We ran r2SCAN+rVV10 on uranium boride (UB$_{12}$) (Fm$\bar{3}$m) and found that its shear modulus is 235 GPa and its Young's modulus is 528 GPa. We ran r2SCAN+rVV10 on Sb$_2$Se$_2$S (Pnma) and found that its shear modulus is 14 GPa and its Young's modulus is 34 GPa. We ran r²SCAN on MgCu$_7$Al$_5$ intermetallic (Imm2) and found that its shear modulus is 67 GPa and its Young's modulus is 169 GPa. When copper selenide (CuSe$_2$) (Pa$\bar{3}$) is calculated with r²SCAN, the shear modulus is 29 GPa and the Young's modulus is 77 GPa.